Computed values

r²SCAN+rVV10 run on tetragonal Bi3O2S2F [I4mm] finished: net spin moment = 0.00 μB per atom
r2SCAN meta-GGA run on orthorhombic Tl3PbNi4O14 [Pmma] (remark: the magnetic order is undecided) finished: net spin moment = 0.05 μB per atom
r2SCAN meta-GGA run on tetragonal Fe2NiPt [P4/mmm], (101) face finished: surface energy per unit area = 2.19 J m-2
r²SCAN+D4 run on rhombohedral GaSbPo2 [R-3m], (21-34) face finished: surface energy per unit area = 0.35 J m-2
r2SCAN meta-GGA run on monoclinic Cs4WS5 [P21/m] finished: crystallographic density Dx = 3.46 g/cm³, energy relative to the most stable decomposition products = 57 meV atom⁻¹, energy of cohesion = 3.71 eV per atom
r2SCAN meta-GGA run on hexagonal LaMn3Au2 [P6/mmm] finished: G = 36 GPa, Young's modulus = 96 GPa
r²SCAN+rVV10 run on rhombohedral ZnSnO [R3m] finished: mean atomic volume = 16.8 Å3/atom
r²SCAN+DMFT at 600 K run on La9Ni5O19 [Fmm2] finished: relative contribution of one type of magnetic ion to the states at the poorer band edge (DMFT) = 20 %
r²SCAN+U+rVV10 run on triclinic CrNbO5 [P1] finished: crystallographic density Dx = 4.41 g/cm³, energy relative to the most stable decomposition products = 74 meV atom⁻¹
r²SCAN+U run on Pb3Fe4O9 [R-3], (12-32) surface (remark: may be polar) finished: surface energy per unit area = 0.73 J m-2
r²SCAN+rVV10 run on orthorhombic ScTeI [Pmmn] finished: mean atomic volume = 33.6 Å3/atom
r2SCAN meta-GGA run on Ba3Fe2Sc2Ge2O5 [I4/mmm] finished: net spin moment = 0.00 μB per atom
r²SCAN+U run on monoclinic Y3TiO6 [C2/m] finished: highest magnetic moment on any atom = 0.67 μ_B, spontaneous magnetization = 0.00 T, magnetic energy difference ΔE = E_other − EFM (lowest-energy other order) = -28 meV per magnetic atom
r²SCAN+rVV10 run on monoclinic PbMgCd4O2(OH)6F4 [Pm] finished: computed band gap = 1.20 eV
r²SCAN+rVV10 run on NaTlBr4 [P212121], (100) surface finished: surface energy per unit area = 0.13 J m-2
r²SCAN+rVV10 run on orthorhombic AgSbTe [Pnma], (210) face finished: surface energy per unit area = 0.42 J m-2